Computed values

Compound  Symmetry  Method  Bulk elastic modulus [GPa]
Ra₂ZnTeO₆  P3̄m1  DFT-r2SCAN  116
Al₃₁VTe₁₈S₃₀  P1  DFT-r2SCAN  30
ordered GaSb₀.₂As₀.₈  I4̄  r2SCAN+rVV10  70
Cs₂PdAu₂  Cmce  r2SCAN+rVV10  36
Ba3GeO  Pnma  DFT-PBEsol  41
ScNb₂Al₃  Cmmm  DFT-r2SCAN  123
TiRh₄SnBi₂  I4/mmm  DFT-r2SCAN  111
VNiPt2  I4/mmm  DFT-r2SCAN  241